First-principles data

TaWCo₆ in P6̄m2, -2.4% biaxial strain in the (11-20) plane
functional: PBEsol
remark: doubtful
strain perpendicular to the (112̄0) plane: 2.162 %

cubic zirconium oxide
functional: LDA
effective mass of electrons: 0.73 m₀

Cd₂AsCl in P3m1, +2% uniaxial strain along [0001]
functional: PBEsol
average volume per atom: 29 Å3/atom

BiTeCl (bismuth tellurium chloride), 2D form, -1.6% uniaxial strain along a shortest lattice vector
functional: SCAN
computed band gap: 2.0 eV

ordered BaZr₀.₅Ti₀.₅O₃ in Fm3̄m
functional: r²SCAN
calculated density: 6.150 g cm⁻³
average nearest-neighbor distance ⟨dNN⟩: 2.183 angstrom
unit-cell parameter a: 8.196 angstrom
⟨d⟩ from the Ba site to its 8 NNs: 2.898 angstrom

InGaAlP₃ in C222
functional: GFN1-xTB (tight binding)
bulk modulus: 72 GPa

SnZnSeTe in P3m1
functional: PET-MAD-S 1.6 (machine-learned potential)
remark: without LO-TO splitting
highest optical phonon frequency at Γ: 198 cm⁻¹

ordered GaP₀.₄As₀.₆ in R3m, +1.5% uniaxial strain along [11-20]
functional: PBEsol
average volume per atom: 22 Å3/atom